{"formula": "P63/mmc Ti2GaN(0001) on F-43m ZnS(110)", "xc": "r²SCAN+rVV10", "remark": "this method failed a lab check: work of separation", "work of separation [J/m²]": 2.89}
{"formula": "cubic cobalt disilicide (110)/orthorhombic AlGaN2(100) [wurtzite (11-20)] interface", "xc": "r²SCAN+rVV10", "remark": "this method failed a lab check: work of separation", "work of separation [J/m²]": 2.36}
{"formula": "BiOI homobilayer", "xc": "r²SCAN+rVV10", "work of separation [J/m²]": 0.274, "shear stiffness [GPa/nm]": 14.6, "gap between the layers' outermost nuclei [Å]": 3.13}
{"formula": "cubic TiTc(100)/cubic strontium sulfide (100) interface", "xc": "r²SCAN+rVV10", "remark": "this method failed a lab check: work of separation", "work of separation [J/m²]": 1.48}
{"formula": "cubic strontium chloride (110)/orthorhombic strontium yttrium oxide (001) interface", "xc": "r²SCAN+rVV10", "work of separation [J/m²]": 0.880, "shortest distance across [Å]": 2.49, "interface dipole [eV]": 0.0817}
{"formula": "Fm-3m Na2S(110) on P-4m2 CdZnTe2(100) [zincblende (110)]", "xc": "r²SCAN+rVV10", "work of separation [J/m²]": 0.860, "shortest distance across [Å]": 2.59, "interface dipole [eV]": -1.78}
{"formula": "F-43m GaP(110) on Pnma YFeO3(100)", "xc": "r²SCAN+rVV10", "work of separation [J/m²]": 1.38, "shortest distance across [Å]": 1.97, "interface dipole [eV]": 1.28}
{"formula": "Pm-3m CoAl(110) on F-43m ZnS(100), fit 2", "xc": "r²SCAN+rVV10", "remark": "this method failed a lab check: work of separation", "work of separation [J/m²]": 1.91}
{"formula": "F-43m GaAs(110) on C2/m Al2O3(100), fit 2", "xc": "r²SCAN+rVV10", "work of separation [J/m²]": 0.294, "shortest distance across [Å]": 3.11, "interface dipole [eV]": -0.352}
{"formula": "R-3m AgScO2(0001) on Pca21 Bi2MoO6(100)", "xc": "r²SCAN+rVV10", "work of separation [J/m²]": 1.03, "shortest distance across [Å]": 2.09, "interface dipole [eV]": -0.731}
{"formula": "monoclinic yttrium tantalate (001)/monoclinic ScAl3N4(010) [wurtzite (11-20)] interface", "xc": "r²SCAN+rVV10", "work of separation [J/m²]": 2.86, "shortest distance across [Å]": 1.80, "interface dipole [eV]": 1.82}
{"formula": "orthorhombic copper germanium telluride (121)/hexagonal sodium antimonide (10-10) interface", "xc": "r²SCAN+rVV10", "remark": "this method failed a lab check: work of separation", "work of separation [J/m²]": 0.783}